DFT results

Calculations on chalcopyrite CuBSe2 (-0.5% isotropic strain within the (100) plane) with PBEsol yield an E_onset (α = 10 μm⁻¹) of 2.455 eV, a reflectance R at λ = 589 nm of 34.78 %, a n(589 nm) of 3.875, an extinction coefficient k at 589 nm of 0.056, a n(193 nm) of 2.608 and an extinction coefficient k at 193 nm of 2.096. With TASK, we obtain for tetragonal CdZnGeSe4 in No. 82 (-3% isotropic strain within the (001) plane) a computed E_gap of 2.0 eV. With MACE-MPA-0 (machine-learned potential), we obtain for cubic NaPb4Ta3O12 in No. 229 a volume per atom of 14 Å3/atom. Calculations on hexagonal Ba2SrI6 in No. 189 (+0.8% strain applied along the [11-20] axis) with PBEsol yield a strain energy Es of 0.196 meV atom⁻¹ and an applied uniaxial stress (σ > 0 for tension) of 0.212 GPa. Calculations on rhombohedral LaYO3 in No. 148 (+0.75% isotropic strain within the (11-20) plane) with HSE06 yield a computed smallest valence-to-conduction band gap at the same k-point of 5.936 eV, a strain energy Es of 1.020 meV atom⁻¹ and an average in-plane stress (tensile positive) of 1.340 GPa. With HISS, we obtain for tetragonal Ti8N in No. 136 a computed E_gap of 0.0 eV. Calculations on hexagonal CsSnSb in No. 186 with vdW-DF-C09 yield a bulk modulus B0 of 25 GPa. Calculations on trigonal NbMo2SiC4 in No. 156 (ordering with P3m1 symmetry, 10% of pairs unlike) with HSE06 (remark: doubtful: it includes the strain energy of another functional's geometry) yield an E_form of 0.3 eV/atom.